Computed values

| compound | symmetry | system | functional | remark | result |
|---|---|---|---|---|---|
| Ti4NiAl7 | Immm | - | PBEsol | - | theoretical E_g 0.00 eV |
| Ti3Cr2N5 | Immm | - | r2SCAN | - | lattice constant a 2.983 Å; b 4.212 Å; cell length c 14.83 Å; ρ_calc 5.660 g/cm³; mean nearest-neighbor separation 2.082 Å; minimum distance between any two atoms 2.076 Å |
| AlPt3 | P4/mbm, tetragonal | - | HSE06 | - | theoretical E_g 0.00 eV |
| Y4SiPTe2 | P2/m, monoclinic | neutral tellurium antisite on the silicon site, 32-atom host supercell | LDA | - | density of electronic states g(E) within roughly 0.4 eV on either side of the Fermi level 0.331 states/eV per atom |
| Al2MgB6 | P6/mmm, hexagonal | (10-10) surface plane, 13.6 Å thick film | PBEsol | doubtful | vacuum work function 5.09 eV |
| NbTa2Zn3F18 | Immm, orthorhombic | - | r2SCAN | doubtful: the cell and its end members may not have kept one structure | energy relative to the composition-weighted average of ZnNbF6 and ZnTaF6 in their Fm-3m forms -7.474 meV atom⁻¹ |
| SnPb3S4 | C2/m, monoclinic | (010) surface plane, 4.1 Å thick film | HSE06 | doubtful: it includes the strain energy of another functional's geometry | surface energy σ 0.12 J/m² |
| AgBa5 | P4/mmm, tetragonal | - | MACE-MPA-0 (machine-learned potential) | - | formation energy -0.07 eV per atom |
| TaOCl2Br | C2/m, monoclinic | sulfur on the chlorine site (2-fold site), 1/12 substitution | rVV10 | - | substitution energy 2.26 eV |
| beta-cristobalite SiO2 | I-42d | Re substituting for Si, 1 in 16 | PBEsol | - | net magnetic moment of the simulation cell (spin only) 1 μB |
| ZrHf3S7Te | P3m1, trigonal | arsenic on the sulfur site (site 4 of 7), 1/28 substitution | rVV10 | - | density of electronic states g(E) within roughly 0.4 eV on either side of the Fermi level 0.200 states/eV per atom |
| Bi2Ni4Zr3Sb2 | Fmm2, orthorhombic | niobium on the zirconium site (site 2 of 2), 1/9 substitution | r²SCAN+rVV10 | - | substitution energy 1.71 eV |
| A-type Tb2O3 | - | (0001) surface plane, 11.5 Å thick film | r2SCAN | doubtful: the cell isn't fully relaxed | surface energy σ 5.86 J/m² |
| AlGaMgO4 | C2/m, monoclinic | - | r2SCAN | - | lattice constant a 9.336 Å; b 2.825 Å; cell length c 9.496 Å |
| MgC2 | P42/mnm, tetragonal | rhodium on the magnesium site, 1/16 substitution | PBEsol+SOC | doubtful | theoretical max. energy gap near E_F 0.805 eV |
| Sn2Ta | P6222, hexagonal | (11-20) surface plane, 3.6 Å thick film | r2SCAN | - | mean nearest-neighbor separation 2.740 Å; slab thickness between the outermost nuclei 3.272 Å; minimum distance between any two atoms 2.695 Å |
| RhAgCaH6 | F-43m, cubic | iridium on the rhodium site, 1/4 substitution | LDA (VWN) | - | theoretical max. energy gap near E_F 2.014 eV; theoretical energy separation between the highest filled and lowest empty states 2.014 eV |
| Ga7P3As2Sb2 | Cm, monoclinic | neutral gallium vacancy (next to 4 Sb), 42-atom host supercell | HSE12s | - | theoretical energy separation between the highest filled and lowest empty states 0.000 eV |
| AlIr4 | - | (100)-oriented slab, ~9 Å slab cut parallel to the {310} planes of the cubic parent structure | HSE12s | - | vacuum work function 4.80 eV |
| Sn3ZrO8 | Immm, orthorhombic | - | HSE06 | - | formation energy -2.18 eV per atom |
| IrTiGe | Pnma, orthorhombic | (010) surface plane, 7.9 Å thick film | MS-B86bl | doubtful: it includes the strain energy of another functional's geometry | surface energy σ 2.04 J/m² |
| MgZrTa2O8 | P2 | neutral Ta vacancy (site 1 of 2), 24-atom cell | r²SCAN+D3(BJ) | - | theoretical max. energy gap near E_F 2.307 eV; theoretical energy separation between the highest filled and lowest empty states 0.000 eV |
| Co2Cu5 | Immm | - | PBEsol | - | formation energy 0.15 eV per atom |
| In3Al2P5 | C2 | (100) surface, 13.5 Å film | r2SCAN | - | surface energy σ 1.61 J/m² |
| Ga2Ag2SSe3 | C2, monoclinic | - | GAM | doubtful: it includes the strain energy of another functional's geometry | formation energy -0.41 eV per atom |
| HgCd2Te3 | C2, monoclinic | neutral mercury antisite on the tellurium site (3-fold site), relative to the pure elements, supercell of 24 atoms | r2SCAN | - | formation energy 1.53 eV |
| Sn4GeTe5 | R-3m | (11-20) surface, 8.8 Å film | PBEsol | doubtful | theoretical lowest direct bandgap 0.463 eV |
| Na2CN2 | C2/m, monoclinic | (100) surface plane, 11.8 Å thick film | rev-vdW-DF2 | - | VBM depth below vacuum 4.11 eV |
| Al3W | Pmm2, orthorhombic | neutral tungsten antisite on the aluminum site (site 1 of 3), 32-atom host supercell | OFR2 | - | density of electronic states g(E) within roughly 0.4 eV on either side of the Fermi level 0.386 states/eV per atom |
| W4Rh5Zn | P4/mmm | Ag substituting for Rh (site 2 of 3), 20% Ag | AM05 | - | density of electronic states g(E) within roughly 0.4 eV on either side of the Fermi level 0.581 states/eV per atom |
| HgZnTe2 | P1 | neutral Zn interstitial, 24-atom cell | PBEsol | - | theoretical energy separation between the highest filled and lowest empty states 0.000 eV |
| Hf2SnSSe5 | P3m1 | neutral Se vacancy (site 2 of 5), 36-atom cell | HSE06+D3(BJ) | doubtful: the moment doesn't fit the electron count, so bands are partly filled on this k-mesh | net magnetic moment of the simulation cell (spin only) 1.5 μB; maximum local spin moment 0.200 μB |